Simulation summary

Formula, Symmetry, Method, Result, lab value
FeRu2Si2, "C2/m, No. 12", PBE, largest atomic moment 2.92 μB; magnetisation 0.38 T; size of the spin polarisation at Fermi level 42 %; lead of parallel spins over the best other order 0.0 meV per magnetic atom, -
MnSO4, Pmn21, HSE06, theoretical least direct gap 6.37 eV; density 3.56 g/cm³, "MnSO4 (α, Cmcm): density 3.46 g/cm³ (X-ray density, from lattice constants)"
Sr2CaAs2, P21/m, "a learned potential, harmonic, on a structure that the potential relaxed and DFT didn't", lowest optical phonon at Γ (negative if imaginary) by a learned potential 65 cm⁻¹; highest phonon at Γ without the LO shift by a learned potential 222 cm⁻¹; lowest phonon among the waves that double the cell (negative if imaginary) by a learned potential -8 cm⁻¹; top of the phonon spectrum by a learned potential 236 cm⁻¹, -
I5La4Os, "C2/m, No. 12", r2SCAN, volume 40 Å³ per atom, -
CdMn7O12, Im-3, r2SCAN, volume 10 Å³ per atom, -
BSc2Si2, "Immm, No. 71", r2SCAN, magnetic moment 0.0 μB per atom, -
B2F7Na, "Pnn2, No. 34", PBE, shear modulus 3 GPa; Young's modulus 8 GPa, -
V3ReB4, Pmm2, PBE, bulk modulus 297 GPa, -